[r2SCAN+rVV10] Cs2Rb6Pd in P-3m1: crystallographic density Dx = 2.04 g/cc, E_coh per atom = 1.15 eV per atom, total density of states (TDOS) at EF = 0.56 per eV per atom
[r²SCAN] Sn3GeO8 in Immm: crystallographic density Dx = 6.75 g/cc, ΔE vs. competing phases = 34 meV atom⁻¹, E_coh per atom = 4.81 eV per atom
[r²SCAN] tetragonal Ta₅As₄ in I4/m, #87: crystallographic density Dx = 12.00 g/cc, ΔE vs. competing phases = -13 meV atom⁻¹, E_coh per atom = 6.29 eV per atom, total density of states (TDOS) at EF = 0.29 per eV per atom
[r²SCAN] LiCu2Ge in Fm-3m: crystallographic density Dx = 6.91 g/cc, ΔE vs. competing phases = 16 meV atom⁻¹, E_coh per atom = 3.48 eV per atom, total density of states (TDOS) at EF = 0.23 per eV per atom
[r2SCAN+rVV10] trigonal Sn₂Lu₆NaN₉ in P3̄1m, #162: crystallographic density Dx = 10.36 g/cc, ΔE vs. competing phases = 70 meV atom⁻¹, E_coh per atom = 5.79 eV per atom
[r2SCAN+rVV10] monoclinic AlCuGeSiN₄ in Pc, #7: crystallographic density Dx = 4.96 g/cc, ΔE vs. competing phases = 56 meV atom⁻¹, E_coh per atom = 5.31 eV per atom
[r²SCAN] rhombohedral Mo₂ScB₆ in R3̄m, #166: crystallographic density Dx = 5.97 g/cc, ΔE vs. competing phases = 28 meV atom⁻¹, E_coh per atom = 6.46 eV per atom, total density of states (TDOS) at EF = 0.20 per eV per atom
[r²SCAN] orthorhombic BeSiAsP in Pmm2, #25: crystallographic density Dx = 3.35 g/cc, ΔE vs. competing phases = 17 meV atom⁻¹, E_coh per atom = 4.04 eV per atom
[r2SCAN+rVV10] tetragonal Hf₄PdBa₅O₁₄ in P4/m, #83: crystallographic density Dx = 8.12 g/cc, ΔE vs. competing phases = -1 meV atom⁻¹, E_coh per atom = 6.84 eV per atom
[r2SCAN+rVV10] trigonal Zn₂MgAs₂ in P3̄m1, #164: crystallographic density Dx = 5.39 g/cc, ΔE vs. competing phases = -29 meV atom⁻¹, E_coh per atom = 2.69 eV per atom
[r²SCAN] rhombohedral Ni₈CaF₂₄ in R32, #155: crystallographic density Dx = 4.12 g/cc, ΔE vs. competing phases = 35 meV atom⁻¹, E_coh per atom = 4.01 eV per atom, total density of states (TDOS) at EF = 0.18 per eV per atom
[HSE] tetragonal RuNb₂B₂ in P4/mnc, #128: crystallographic density Dx = 8.77 g/cc, ΔE vs. competing phases = 46 meV atom⁻¹
[GGA-PBEsol] Ni3Ga2Ge in P-6m2: crystallographic density Dx = 7.82 g/cc, ΔE vs. competing phases = 5 meV atom⁻¹, total density of states (TDOS) at EF = 0.52 per eV per atom
[r²SCAN] orthorhombic CuPd₆Fe₂ in Fmmm, #69: crystallographic density Dx = 10.63 g/cc, ΔE vs. competing phases = -2 meV atom⁻¹, E_coh per atom = 4.37 eV per atom, total density of states (TDOS) at EF = 0.56 per eV per atom
[r2SCAN+rVV10] PbSn2GeTe4 in Cm: crystallographic density Dx = 6.80 g/cc, E_coh per atom = 3.27 eV per atom
[r2SCAN+rVV10] Mg2Sn2As3P in C2: crystallographic density Dx = 4.21 g/cc, ΔE vs. competing phases = 2 meV atom⁻¹, E_coh per atom = 3.31 eV per atom
[optB86b-vdW] monoclinic Pb₂S₅ in C2, #5: crystallographic density Dx = 5.40 g/cc, ΔE vs. competing phases = 36 meV atom⁻¹
[r²SCAN] monoclinic Ni₂CaO₄ in P2₁/m, #11: crystallographic density Dx = 4.71 g/cc, ΔE vs. competing phases = 11 meV atom⁻¹, E_coh per atom = 4.97 eV per atom
[r²SCAN] monoclinic SnHgCu₂Se₂S₂ in C2, #5: crystallographic density Dx = 6.05 g/cc, ΔE vs. competing phases = 20 meV atom⁻¹, E_coh per atom = 3.17 eV per atom, total density of states (TDOS) at EF = 0.01 per eV per atom
[r2SCAN+rVV10] rhombohedral IrBiSe₂ in R3̄m, #166: crystallographic density Dx = 9.39 g/cc, ΔE vs. competing phases = 128 meV atom⁻¹, E_coh per atom = 4.14 eV per atom, total density of states (TDOS) at EF = 0.24 per eV per atom
[HSE] K8Bi3Ta5O24 in C2/m: crystallographic density Dx = 6.04 g/cc, ΔE vs. competing phases = 27 meV atom⁻¹
[r²SCAN] orthorhombic Al₃Te₅ in Pnnm, #58: crystallographic density Dx = 4.48 g/cc, ΔE vs. competing phases = 36 meV atom⁻¹, E_coh per atom = 3.26 eV per atom
[r²SCAN] tetragonal Ti₁₁Ge₄Si in I422, #97: crystallographic density Dx = 5.45 g/cc, E_coh per atom = 5.04 eV per atom, total density of states (TDOS) at EF = 1.019 per eV per atom
[optB86b-vdW] Ba6Zn2Ga in Fmmm: crystallographic density Dx = 4.61 g/cc, ΔE vs. competing phases = -9 meV atom⁻¹, total density of states (TDOS) at EF = 0.92 per eV per atom
[r²SCAN] Fe3N in I41/amd: crystallographic density Dx = 6.63 g/cc, ΔE vs. competing phases = 429 meV atom⁻¹, E_coh per atom = 4.36 eV per atom, total density of states (TDOS) at EF = 0.82 per eV per atom; vs experiment: Fe3N (P6322): density = 7.36 g/cm³
[r2SCAN+rVV10] cubic HgCu in Pm3̄m, #221: crystallographic density Dx = 13.85 g/cc, ΔE vs. competing phases = 151 meV atom⁻¹, E_coh per atom = 2.29 eV per atom, total density of states (TDOS) at EF = 0.24 per eV per atom
[r2SCAN+rVV10] ThCr2Si2-type SrPd2Sb2 in I4/mmm: crystallographic density Dx = 7.71 g/cc, ΔE vs. competing phases = 15 meV atom⁻¹, E_coh per atom = 4.10 eV per atom, total density of states (TDOS) at EF = 0.35 per eV per atom
[r²SCAN] orthorhombic IrScSe₃ in Pnma, #62: crystallographic density Dx = 7.82 g/cc, ΔE vs. competing phases = 181 meV atom⁻¹, E_coh per atom = 4.73 eV per atom
[r2SCAN+rVV10] rhombohedral ScNaS₂ in R3̄m, #166: crystallographic density Dx = 2.76 g/cc, ΔE vs. competing phases = -174 meV atom⁻¹, E_coh per atom = 4.91 eV per atom
[r2SCAN+U] PbNi2F6 in P-31m: crystallographic density Dx = 5.72 g/cc, ΔE vs. competing phases = 16 meV atom⁻¹
[r2SCAN+U] hexagonal V₃AgBa₅O₁₂ in P6₃/m, #176: crystallographic density Dx = 4.93 g/cc, ΔE vs. competing phases = 46 meV atom⁻¹
[r²SCAN] SmAcBe2O5 in C2: crystallographic density Dx = 7.70 g/cc, ΔE vs. competing phases = 44 meV atom⁻¹